{"compound": "CsClF2", "space_group": "R-3m", "method": "r2SCAN+D4", "ε(0)": 6.2}
{"compound": "lithium niobate-type ZnGeO3", "system": "+5.4% shear strain between [1-100] and [11-20]", "method": "PBEsol", "ε(0)": 19.3}
{"compound": "CdLaLuSiO6", "space_group": "R3", "method": "r²SCAN", "ε(0)": 18.5}
{"compound": "SrO2", "space_group": "Cmcm", "system": "+2.25% uniaxial strain along [001]", "method": "r²SCAN", "ε(0)": 7.0}